{"formula": "AlH3(N(CH3)3)* → AlH3* + N(CH3)3* on Mo(110) precovered with 5.3 I per nm²", "case": "cell cross-section 1.12 nm^2", "xc": "harmonic transition-state theory on RPBE//rev-vdW-DF2", "remark": "the layer rearranges into a higher form than its reference, and a lower one may exist; no saddle, and the path may rise further; may be too fast, as any rise to the separated fragments isn't counted", "log10 γ (reaction probability per gas-phase collision with the surface, no blocking by the layer, 300 °C)": -3.7}
{"formula": "gaseous NbCl4(OSiMe3)", "case": "name: tetrachloro(trimethylsiloxo)niobium", "xc": "G0W0@ωB97X-D3(BJ)//ωB97X-D3(BJ)", "remark": "not checked against measurements", "vertical ionization energy from occupied level 7 (counted from the HOMO, degenerate levels as one) [eV]": 12.7, "vertical ionization energy from occupied level 8 (counted from the HOMO, degenerate levels as one) [eV]": 12.9, "vertical ionization energy from occupied level 9 (counted from the HOMO, degenerate levels as one) [eV]": 13.5, "vertical ionization energy from occupied level 10 (counted from the HOMO, degenerate levels as one) [eV]": 14.0, "vertical ionization energy from occupied level 11 (counted from the HOMO, degenerate levels as one) [eV]": 14.1, "vertical ionization energy from occupied level 12 (counted from the HOMO, degenerate levels as one) [eV]": 14.1}
{"formula": "Si0.5Ge0.5(100), with OH on each dimer's Si and H on its Ge, on alternate sides of the row", "case": "reaction O-H* + Si2Cl6 → O-Si(SiCl3)Cl2* + HCl (first ligand exchange; SiCl3 = trichlorosilyl), 1.22 nm² cell", "xc": "transition-state theory on HSE06-D3(BJ)//r2SCAN+rVV10", "remark": "r2SCAN+rVV10 missed its lab check on barriers; one random arrangement of the alloy", "log10(k/s⁻¹) from the adsorbed state at 300 °C": 7.4, "log10(k/s⁻¹) from the adsorbed state at 400 °C": 8.1}
{"formula": "interstitial Ni in amorphous SrTiO3", "case": "net charge 0, mean of per-cell minimum-energy sites", "xc": "DD-PBE0 on r2SCAN geometries", "remark": "not checked against measurements; a learned potential made the glass", "solution energy referenced to the isolated Ni atom [eV]": -1.79}
{"formula": "dissociation step *CHCCHCO → *CHCCH + *CO on the (100) facet of Rh", "xc": "optB88-vdW//rev-vdW-DF2", "remark": "the same calculation in rev-vdW-DF2 missed its lab check", "barrier height from the adsorbed reactant to the transition state [eV]": 0.68, "transition-state energy relative to the gas-phase reactant [eV]": -3.64}
{"formula": "interstitially dissolved B in the subsurface region of CoSi2(110) terminated by Co and Si", "case": "1.2 boron atoms per nm², in the most stable of the sites lying up to 2.15 Å under the surface", "xc": "rev-vdW-DF2", "remark": "a host atom moved far off its site", "maximum relaxation distance of any host atom [angstrom]": 1.31, "host-lattice strain energy [eV]": 1.24}
{"formula": "V2AlC", "sg": "P63/mmc", "case": "MAX-phase structure, in shear on (10-10) along [-12-10], other stresses relaxed", "xc": "PBEsol", "remark": "not checked against measurements", "γ_eng at τ_peak [%]": 24.5}
{"formula": "hydroxylated (101) face of α-cristobalite (SiO2) bearing 4.9 Q³ silanols per nm²", "case": "etch step (*NH)Si(CH3)3 + HF(g) → *NH2 + SiF(CH3)3(g) (HF breaking the last Si-N back bond), supercell cross-section 1.63 nm²", "xc": "HSE06-D3(BJ)//r2SCAN+rVV10 with a CCSD(T) cluster correction", "remark": "not checked against measurements", "net energy change from isolated reactants to isolated products [eV]": -0.58, "reaction energy from separated reactants to adsorbed products [eV]": -1.11, "E_des of the gaseous product [eV]": 0.53}
{"formula": "the aqueous conversion of [In(C6H18N4)(H2O)2]³⁺ (distorted octahedral, singlet, ligand bound by 4 amine N) to [In(C6H19N4)(OH)(H2O)2]³⁺ (octahedral, singlet, ligand bound by 3 amine N, protonated at amine N)", "case": "balanced by liquid water; ligand, in any protonation state: triethylenetetramine", "xc": "ωB97M-V/SMD//B3LYP-D4 with no outer waters", "remark": "not checked against measurements", "Gibbs energy change under standard-state conditions at 25 °C [kJ/mol]": 10.6}
{"formula": "clean (110) surface of InP", "case": "etch step (*Cl)(*PCl)InCl2 → the surface without it + InCl3(g) (InCl3 leaving; once the site has reacted with 3 Cl2), 1.47 nm^2 surface supercell", "xc": "HSE06-D3(BJ)//r2SCAN+rVV10", "remark": "not checked against measurements; a lower path may exist; it's only for a move to another site; the saddle may be that of another motion", "barrier height [eV]": 0.62, "reverse reaction barrier with the products still adsorbed [eV]": 0.62, "overall barrier including desorption (largest rise from any state to a later one) [eV]": 1.82}
{"formula": "diffusion of the pair of substitutional Sn and a vacancy on Ni sites along the Σ3 (111)[1-10] symmetric tilt grain boundary in CsCl-type NiAl", "xc": "RPBE", "remark": "not checked against measurements", "point-defect segregation energy from bulk NiAl (negative if exothermic) [eV]": -1.94}
{"formula": "a-InZnO (In:Zn = 1:2)", "case": "Zn atom (bonded to 5 O; to 4 O without the defect; 3.41 Å from the defect) at an O vacancy holding one H (charge +1; as H on metal; the missing O was bonded to 2 In and 2 Zn; nearest metals Zn at 1.9 Å, In at 2.1 Å, In at 2.2 Å, Zn at 2.7 Å and Zn at 3.4 Å)", "xc": "HSE06 on r2SCAN geometries", "remark": "such values missed their lab check; a learned potential made the glass; includes a lasting rearrangement of the glass", "⁶⁷Zn quadrupolar coupling constant C_Q [MHz]": 31.7}
{"formula": "the reaction SiH2I2* → SiHI2* + H* on Co/Si-terminated CoSi(100) precovered with 0.6 iPr-dad per nm²", "case": "1.56 nm² cell, iPr-dad: 1,4-diisopropyl-1,4-diazabutadiene", "xc": "harmonic transition-state theory on RPBE//rev-vdW-DF2", "remark": "an adsorbed state may be short-lived", "log10 of the backward rate constant in site⁻¹ s⁻¹ at 300 °C and unit coverages": 10.1}
{"formula": "first transition state in the aqueous cleavage of the Si-Si bond of SiH2-SiH2 in the ring SiH2(SiH2)5 (a cluster model of amorphous silicon) by HF2⁻", "case": "3 further explicit waters, etchant at 1 mol/L, associative path; at this point: Si-F forms and 2 H transfers", "xc": "ωB97M-V/SMD//B3LYP-D4", "Si-Si Wiberg bond order (bond to the leaving group)": 0.88, "IAO atomic charge at the Si centre [e]": 0.42, "IAO atomic charge on the departing Si atom [e]": 0.11, "forming-bond Si–F Wiberg index": 0.17}
{"formula": "bilayer of BiTeBr (Te-Bi-Br from the bottom) on BiTeBr (Br-Bi-Te from the bottom) in AcB BaC stacking", "case": "stacking listed bottom to top, anions in uppercase", "xc": "rev-vdW-DF2", "remark": "not checked against measurements; sensitive to the choice of valence shells", "energy relative to AcB CbA stacking [meV per unit cell]": 93.04, "vertical distance between the nearest atomic planes of adjacent layers [angstrom]": 3.972}
{"formula": "the reaction CH3CH2OH* → CH2CH2OH* + H* on Ru(0001) precovered with 1.3 cod per nm²", "case": "1.59 nm² cell, cod: 1,5-cyclooctadiene", "xc": "optB88-vdW//rev-vdW-DF2", "remark": "the same calculation in rev-vdW-DF2 missed its lab check on clean surfaces' barriers; any barrier to entering the layer is left out", "transition-state energy relative to the gas-phase reactant [eV]": 0.08}
{"formula": "F⁻ attack on a Hf(OH)3-OHf(OH)3 cluster representing HfO2 with Hf–O bond rupture in aqueous medium", "case": "6 additional explicit H₂O, etchant at 1 mol L⁻¹, path starting with binding of the new group at the metal center", "xc": "LC-ωPBE-D3(BJ)/SMD//B3LYP-D4", "remark": "this method missed its lab check; the change with temperature is unreliable; the metal has fewer neighbors than in many solids, so may react far more easily than its film; the metal may hold too few waters; ωB97M-V's barriers on metals are below measured ones; forms with a further bridge, which can be much lower, were left out", "log10 of the Eyring rate constant per bond (s⁻¹) at 80 °C and 1 M etchant": 5.2}
{"formula": "TiC", "sg": "No. 225", "case": "nitrogen diffusing interstitially, at the energy minimum N displaces one C atom and sits on its lattice site", "xc": "PBEsol + harmonic transition-state theory on rescaled r2SCAN geometries and vibrations", "remark": "not checked against measurements; the lowest interstitial has a host atom off its site, which may take a high barrier to reach; in the undisturbed crystal it would dissolve less, bind to vacancies much more strongly and perhaps move faster; most of the impurity would be trapped at vacancies, so a measured diffusivity would be lower", "base-10 logarithm of the diffusivity D (m²/s) at 100 °C": -48.6, "base-10 logarithm of the diffusivity D (m²/s) at 400 °C": -30.4, "base-10 logarithm of the diffusivity D (m²/s) at 800 °C": -21.9, "effective activation energy of diffusivity, −kB d(ln D)/d(1/T), at 400 °C [eV]": 3.04, "log10 D0 (D0 in m²/s, T = 400 °C)": -7.6}
{"formula": "alpha-As2Se3", "case": "argon at an interstitial site (Ar_i)", "xc": "r2SCAN+rVV10", "remark": "the guest may have taken a host atom's site", "nearest-neighbor Ar-Se distance (charge state +2) [angstrom]": 3.27}
{"formula": "monoclinic ZrO2", "sg": "P21/c", "case": "Nb on Zr's site next to interstitial H, charge +1, spin 1/2, about C1 symmetry", "xc": "HSE06", "total spin population on the H atoms [electrons]": 0.02, "total spin population on the Nb atoms [electrons]": 0.76, "total spin population on the O atoms [electrons]": 0.19, "total spin population on the Zr atoms [electrons]": 0.04}
{"formula": "sapphire (Al2O3)", "case": "pair made of fluorine at the oxygen position and zirconium at the aluminum position (FO–ZrAl), charge -1, spin 1/2, about C1 symmetry, nucleus: Zr with 5 O at 2.06 to 2.37 Å and 1 F at 2.11 Å, part of the defect and with the most spin", "xc": "HSE06", "site spin magnetisation (Voronoi-cell integration) [electrons]": 0.587, "s-orbital spin population in the atom's PAW sphere [electrons]": 0.048, "Np↑ − Np↓ in the atom's PAW sphere [electrons]": 0.004, "d-projected spin magnetization within the atom's PAW sphere [electrons]": 0.409, "f-projected spin magnetization within the atom's PAW sphere [electrons]": 0.001}
{"formula": "bare Ta(110)", "case": "surface Ta atom (bonded to H and 10 Ta; level with the adsorbate-free surface's top heavy atom) beside the adsorbed product of the step Hf(NMe2)4 → Hf(NMe2)3* + NMe2*, coverage 0.81 per nm²", "xc": "r2SCAN+rVV10", "remark": "the product may have lower forms", "d_Ta-H [angstrom]": 2.29, "smallest bonded Ta–Ta distance [angstrom]": 2.77, "longest Ta–Ta bond length [angstrom]": 3.42}
{"formula": "amorphous oxide with a metal composition of In:Ga:Zn = 5:1:6", "case": "O atom (bonded to 1 In and 3 Zn; 3.27 Å from the defect) at interstitial H (charge -1; as H on metal; nearest metals Zn at 1.6 Å, In at 2.0 Å, In at 3.3 Å, In at 3.3 Å and Zn at 3.4 Å)", "xc": "r²SCAN", "remark": "not checked against measurements; a learned potential made the glass; usually not the lowest form at this charge; without the cell's charged background, about 0.2 eV higher per unit of positive charge; with the core hole its sign may differ", "initial-state contribution to the O 1s binding energy shift from the average over O atoms in the defect-free film [eV]": -0.24, "initial-state O 1s core-level binding energy shift relative to the same atom in the defect-free structure [eV]": -0.23}
{"formula": "amorphous HfO2 with 6.7 OH per nm²", "case": "Si atom (bonded to 2 H and 2 N) of intact adsorbed SiH2(NMe2)2, coverage 0.84 per nm²", "xc": "r2SCAN ΔSCF on r2SCAN+rVV10 geometries", "remark": "its lab check passed, but had no case like this; one small patch, and a learned potential made the glass", "Si 2p3/2 core-level binding energy (CLBE, from the surface's pre-adsorption vacuum level, aligned to one measured peak) [eV]": 105.87}
{"formula": "amorphous phase of InGaZnO4 (3 K/ps quench)", "case": "O atom (neighbours Ga at 1.87 Å (which has 5 O), Ga at 1.89 Å (4 O), Zn at 2.00 Å (4 O), In at 2.24 Å (6 O)), undefected host, quenched structure no. 8, broadening width 1 eV, energies corrected to reproduce the experimental peak in ZnO", "xc": "r2SCAN with a full core hole", "remark": "such values missed their lab check; a learned potential made the glass", "photon energy at which the O K-edge absorption cross section first reaches 0.25 Mb [eV]": 533.01, "O K-edge XAS intensity-weighted average energy (IWAE, 528–548 eV) [eV]": 538.98, "E_peak (O K-edge XAS, peak 1 of 2) [eV]": 535.3, "O K-edge absorption peak energy (2nd of 2 peaks) [eV]": 544.3}
{"formula": "ferroelectric orthorhombic (Pca2_1) HfO2 with 3.12% uncompensated oxygen vacancies (per O site)", "case": "(111) thin film, ε_biaxial = +2%, Hf32O62 supercell, coherent switching by interchange of the polar and spacer layers", "xc": "LDA", "remark": "the same calculation in r2SCAN+rVV10 missed its lab check; another path to the same state is lower; real films switch at far lower fields", "intrinsic switching field from the maximum slope of the energy path, forward [MV/cm]": 20.4, "backward intrinsic coercive field (maximum-slope estimate from the switching path) [MV/cm]": 17.1}
{"formula": "clean (100) surface of germanium with p(2×2) ordering of buckled dimers", "case": "C atom (in C2H5; bonded to 3 H and C) of reacted AlEt3 (split into C4H10Al (on Ge) and C2H5 (on Ge)), coverage = 0.78/nm2", "xc": "r2SCAN ΔSCF on r2SCAN+rVV10 geometries", "remark": "not checked against measurements; other products may be lower", "C 1s core-level shift with respect to C bound to 3 H and one C in gas-phase triethylaluminum [eV]": -1.09, "ground-state (initial-state) contribution to the C 1s CLS relative to C bonded to 3 H and C in gas-phase AlEt3 [eV]": 0.68, "final-state (screening) contribution to the C 1s binding-energy shift relative to C bonded to 3 H and C in gaseous AlEt3 [eV]": -1.77}
{"formula": "second intermediate in the aqueous oxidation of the Ge-Si bond of Ge(OH)3-SiH3 (a cluster model of SiGe) by H2O2 with HCl", "case": "3 further explicit waters, etchant at 1 mol/L, its parts already together, multistep oxidation; at this point: with the bond broken and nothing in its place", "xc": "B3LYP-D4/C-PCM", "Ge–Si(leaving group) distance [angstrom]": 4.582}
{"formula": "monoclinic Ga2O3", "case": "pair made of tin at the gallium position and an oxygen vacancy defect (SnGa–VO), Ga site of CN 6 (mean Ga–O 2.00 Å) plus O site of CN 4 (mean O–Ga 2.01 Å), net spin 1 μB at charge +2, 0 μB at charge +1, metastable at charges +2 and +1", "xc": "HSE06", "remark": "one charge is never the lowest (negative U); the pair isn't bound at some charges; such barriers missed their lab check, and real ones can be far lower", "non-radiative electron-capture barrier by Marcus theory, starting from charge state +2 [eV]": 0.05}
{"formula": "amorphous oxide with a metal composition of In:Ga:Zn = 1:3:6", "case": "hydroxyl's H at interstitial H (charge +1)", "xc": "HSE06 on r2SCAN geometries", "remark": "such values missed their lab check, which had only other elements; a learned potential made the glass; some sites aren't minima in HSE06; some sites include a lasting rearrangement of the glass", "²H quadrupole coupling e²qQ/h (C_Q), average magnitude over the 3 sites with the H-bearing O bonded to 1 In and 1 Zn [MHz]": 0.261, "²H quadrupole coupling e²qQ/h (C_Q), average magnitude over the 6 sites with the H-bearing O bonded to 1 In and 2 Zn [MHz]": 0.218, "mean absolute value of C_Q(H-2) over the 8 sites where its O neighbour is bonded to 3 Zn [MHz]": 0.215}
{"formula": "near-interface O vacancy with 2 N substituted for 2 O beside it, for amorphous HfO2 on amorphous InGaZn4O7", "case": "0.6 Å into the a-InGaZn4O7 from interface 1", "xc": "r²SCAN", "remark": "one site in one model; the glass itself may hold the carrier; involves a charge at which two N have bonded as N2 or its anion; the defect moves or rebonds away from this site; includes a wider rearrangement of the stack; an unsure charge correction; the same calculation in HSE06 missed its lab check", "+6/+2 CTL referenced to the VBM of amorphous InGaZn4O7 [eV]": 0.75}
{"formula": "O_i near the a-HfO2/a-In3GaZn2O8 interface", "case": "distance to interface 2 = 5.4 Å, in a-In3GaZn2O8, CN(O) = 2 at q = +2, CN(In) = 2 and CN(Zn) = 1 at q = -2", "xc": "HISS", "remark": "one site in one model; its depth differs with its charge; the same calculation in HSE06 missed its lab check", "+2/0 CTL referenced to the VBM of amorphous In3GaZn2O8 [eV]": 1.14}